{"compound": "orthorhombic LiLaMnTe3", "space_group": "Cmcm, no. 63", "method": "r2SCAN", "spin polarisation of the current along its most favourable direction [%]": 0.0, "largest altermagnetic band splitting [eV]": 0.00, "average altermagnetic spin splitting [eV]": 0.000, "E(lowest non-altermagnetic order) − E(lowest altermagnetic order) [meV per magnetic atom]": -0.6}
{"compound": "monoclinic LiCoF4", "space_group": "P2_1/c, no. 14", "method": "r2SCAN+U", "spin polarisation of the current along its most favourable direction [%]": 0.0, "largest altermagnetic band splitting [eV]": 0.00, "average altermagnetic spin splitting [eV]": 0.000, "E(lowest non-altermagnetic order) − E(lowest altermagnetic order) [meV per magnetic atom]": -0.6}
{"compound": "CoO2", "space_group": "Pnnm", "method": "r2SCAN+U", "spin polarisation of the current along its most favourable direction [%]": 0.0, "largest altermagnetic band splitting [eV]": 0.00, "average altermagnetic spin splitting [eV]": 0.000, "E(lowest non-altermagnetic order) − E(lowest altermagnetic order) [meV per magnetic atom]": -104.6}
{"compound": "tetragonal CrNbO4 (chromium niobate)", "space_group": "I4_1md, no. 109", "method": "r2SCAN", "spin polarisation of the current along its most favourable direction [%]": 0.0, "largest altermagnetic band splitting [eV]": 0.00, "average altermagnetic spin splitting [eV]": 0.000, "E(lowest non-altermagnetic order) − E(lowest altermagnetic order) [meV per magnetic atom]": -12.0}